First-principles data

[PBE+U] Ca2TiMnO6 (Fm-3m) (remark: not the ground state; doubtful): conduction-band effective mass = 0.42 m_0
[DFT (PBEsol)] BaO₆BrCl (#9) (remark: doubtful): conduction-band effective mass = 1.77 m_0
[DFT (PBE)] CaPbTi₂O₆ (#107) (remark: doubtful): conduction-band effective mass = 0.90 m_0
[r2SCAN meta-GGA] AlBa₂NbO₆ (#123) (remark: doubtful): conduction-band effective mass = 0.45 m_0